Calculations on NbAsBr [C2/m] with r2SCAN+D4 yield a magnetic moment of 0.00 Bohr magnetons per atom.
Calculations on YNi4P2 [No. 136] with r2SCAN+rVV10 yield a magnetic moment of 0.00 Bohr magnetons per atom.
Calculations on Ni3Sn-type La3Al [No. 194] with r2SCAN meta-GGA yield a magnetic moment of 0.00 Bohr magnetons per atom.
With r2SCAN meta-GGA, we obtain for Ta3Ru4Ga [Im-3m] (remark: the magnetic order is undecided) a magnetic moment of 0.11 Bohr magnetons per atom.
Calculations on NiAs-type nickel bismuthide with r2SCAN+rVV10 yield a magnetic moment of 0.00 Bohr magnetons per atom.
Calculations on Cs2NaAsBr6 [Fm-3m] with r2SCAN+rVV10 yield a magnetic moment of 0.00 Bohr magnetons per atom.
Calculations on SrAuSi3 [No. 129] with r2SCAN meta-GGA yield a magnetic moment of 0.00 Bohr magnetons per atom.
Calculations on Ti2Ga6SiC [R-3m] with DFT (PBEsol) yield a magnetic moment of 0.00 Bohr magnetons per atom.
With r2SCAN+rVV10, we obtain for Sn(OH)2 [No. 15] a magnetic moment of 0.00 Bohr magnetons per atom.
With r2SCAN meta-GGA, we obtain for Ca2CeSi5 [Amm2] a magnetic moment of 0.00 Bohr magnetons per atom.
Calculations on Cs3BeI4Br [No. 140] with r2SCAN meta-GGA yield a magnetic moment of 0.00 Bohr magnetons per atom.
Calculations on NaSbBr2F2 [No. 2] with r2SCAN meta-GGA yield a magnetic moment of 0.00 Bohr magnetons per atom.
With r2SCAN+rVV10, we obtain for MnBr3 [R3] a magnetic moment of 1.00 Bohr magnetons per atom.
With r2SCAN+rVV10, we obtain for Y3MgN [Cmcm] a magnetic moment of 0.16 Bohr magnetons per atom.
Calculations on MnGaH3 [No. 221] with r2SCAN meta-GGA yield a magnetic moment of 0.78 Bohr magnetons per atom.
Calculations on Ca3Y(BO3)3 [No. 38] with r2SCAN meta-GGA yield a magnetic moment of 0.00 Bohr magnetons per atom.
With optB88-vdW, we obtain for TaW2S6 [No. 8] a magnetic moment of 0.00 Bohr magnetons per atom.
Calculations on TiTaSe4 [P2/m] with r2SCAN+D4 yield a magnetic moment of 0.00 Bohr magnetons per atom.
With r2SCAN meta-GGA, we obtain for LiBiTi2O6 [No. 1] a magnetic moment of 0.00 Bohr magnetons per atom.
With r2SCAN meta-GGA, we obtain for TbCo2Si2 [No. 139] (remark: 4f moments left out) a magnetic moment of 0.00 Bohr magnetons per atom.
With r2SCAN meta-GGA, we obtain for Cs2TlIrBr6 [No. 186] a magnetic moment of 0.00 Bohr magnetons per atom.
With r2SCAN meta-GGA, we obtain for NaCoAs [No. 129] (remark: the magnetic order is undecided) a magnetic moment of 0.00 Bohr magnetons per atom.
With r2SCAN meta-GGA, we obtain for MoPt2 [Immm] a magnetic moment of 0.00 Bohr magnetons per atom.
Calculations on TaRh2Ir [No. 123] with r2SCAN meta-GGA yield a magnetic moment of 0.00 Bohr magnetons per atom.